Calculated properties

Compound  Symmetry  Theory  Remark  Mixing enthalpy with respect to P3m1 WSiC2 and P3m1 WTiC2 [meV per atom]
TiW3Si2C6  P31m, No. 157  DFT (PBEsol)  doubtful: the cell and its end members may not have kept one structure  234.7